Task: estimate the r2SCAN meta-GGA result for Al$_{3}$PtSc$_{2}$ (space group P6$_{3}$/mmc).
Answer: net magnetization 0.12 T and spin polarization P at the Fermi energy 60 %

Task: estimate the r2SCAN meta-GGA result for Pd12Sn3Bi (space group P4/mmm).
Answer: Pd 4d projected DOS at the Fermi level (states/eV per Pd atom) 0.15, Sn 5s projected DOS at the Fermi level (states/eV per Sn atom) 0.031, Sn 5p projected DOS at the Fermi level (states/eV per Sn atom) 0.20, Bi 6s projected DOS at the Fermi level (states/eV per Bi atom) 0.059 and Bi 6p projected DOS at the Fermi level (states/eV per Bi atom) 0.48

Task: estimate the r2SCAN meta-GGA result for PbTlLiF$_{4}$ (space group P2$_{1}$/m).
Answer: average electron effective mass 1.10 m₀

Task: estimate the r2SCAN+rVV10 result for C$_{6}$H$_{18}$CaN$_{2}$O$_{7}$ (space group C2/c).
Answer: avg. Bader charge (Ca) 1.66 e, avg. Bader charge (C) 0.67 e, avg. Bader charge (O) -1.29 e, avg. Bader charge (N) -1.16 e and avg. Bader charge (H) 0.32 e

Q: What does HSE06 hybrid DFT give for Ca4Bi2O (space group I4/mmm)?
A: The calculated E$_{g}$^dir is 1.74 eV, the calculated band gap in the presence of spin-orbit coupling is 0.86 eV and the calculated direct gap E$_{g}$,dir with spin-orbit coupling included is 1.20 eV.

Q: What does r2SCAN+rVV10 give for C$_{16}$H$_{14}$CdN$_{6}$ (space group P2$_{1}$/c)?
A: The average Bader volume per Cd atom is 15.3 Å3, the average Bader volume per C atom is 10.5 Å3, the average Bader volume per N atom is 13.7 Å3 and the average Bader volume per H atom is 6.1 Å3.

Task: estimate the r2SCAN+rVV10 shifted to the HSE06 gap result for YSeCl (space group Pmmn).
Answer: threshold energy for direct absorption of 1 per micrometer 3.83 eV, calculated absorption threshold measured from the band-gap energy 0.66 eV, threshold energy for direct absorption of 10 per micrometer 3.99 eV, α$_{dir}$(589 nm) 0.00 per μm and ideal PCE at 0.5 μm absorber thickness (direct transitions only) 0.3 %

Q: What does r2SCAN+U+rVV10 give for W$_{2}$NI$_{8}$ (space group P$\bar{1}$)?
A: The W 5d orbital occupancy per atom is 4.2, the DOS-weighted average of E − E$_{F}$ over occupied W 5d states is -3.22 eV, the N 2p orbital occupancy per atom is 3.7, the DOS-weighted average of E − E$_{F}$ over occupied N 2p states is -4.40 eV, the I 5p orbital occupancy per atom is 5.1 and the DOS-weighted average of E − E$_{F}$ over occupied I 5p states is -2.04 eV.

Q: What does r2SCAN meta-GGA give for BaGa12Ge4 (space group Im-3)?
A: The reflectance dip wavelength is 520 nm and the dip reflectivity R$_{dip}$ is 65 %.

Q: What does r2SCAN meta-GGA give for Sr2Ag4Ga3Al (space group P-4m2)?
A: The ρ × λ (worst axis) is 32.8 ×10⁻¹⁶ Ω m².

Q: What does r2SCAN meta-GGA give for MnCs$_{3}$H$_{5}$ (space group I4/mcm)?
A: The single-crystal elastic constant C11 is 20.3 GPa, the single-crystal elastic constant C12 is 7.2 GPa, the single-crystal elastic constant C13 is 8.2 GPa, the single-crystal elastic constant C33 is 25.4 GPa, the single-crystal elastic constant C44 is 9.7 GPa and the single-crystal elastic constant C66 is 9.1 GPa.

Q: What does r2SCAN meta-GGA give for Sn$_{2}$In$_{8}$Zn (space group C2/m)?
A: The ρ × λ (worst axis) is 11.2 ×10⁻¹⁶ Ω m².

Task: estimate the r2SCAN meta-GGA result for Zn$_{5}$Pd$_{4}$Y$_{2}$ (space group Fmmm).
Answer: spectral width of the hyperbolic regime 0.00 eV and average interband ε₂ between 800 and 2500 nm 38

Q: What does r2SCAN meta-GGA give for OsCrCsO$_{6}$ (space group P312)?
A: The principal component of the electric field gradient at the cesium site is -11.9 ×10²¹ V/m², the asymmetry parameter η of the Cs EFG tensor is 0.02, the modulus of the cesium nuclear quadrupole coupling e²Qq/h is 0.984 MHz, the Cs NQR frequency ν$_{NQR}$ (highest line) is 0.211 MHz, the principal component of the electric field gradient at the chromium site is 0.42 ×10²¹ V/m² and the asymmetry parameter η of the Cr EFG tensor is 0.72.

Q: What does r2SCAN meta-GGA give for BiPd$_{6}$Sr$_{12}$ (space group Im$\bar{3}$)?
A: The Pd magnetic moment is 0.04 μB.

Task: estimate the r2SCAN+rVV10 result for BiGa2AlSe6 (space group C2/c).
Answer: bulk modulus B 19 GPa